Computed values

When LaIrGa₂ (Cmcm) is calculated with r2SCAN, the lattice parameter a is 4.340 angstrom, the unit cell dimension b is 18.10 angstrom, the c is 4.260 angstrom, the mass per unit volume is 9.339 g cm⁻³ and the ⟨dNN⟩ is 2.696 angstrom.
When Ga₃AlNAs₃ (P3m1) is calculated with PET-OMat-S (machine-learned potential), the cell volume per atom is 20.6 Å³ per atom.
We ran r2SCAN+rVV10 on Nb4WCr3N4 (Amm2) (+1% uniaxial strain along [100]) and found that its N(E) within ~0.4 eV of EF is 0.353 states/eV per atom.
When Mg₂TiS₄ (P3̄m1) is calculated with GLLB-SC, the calculated band gap is 3.01 eV.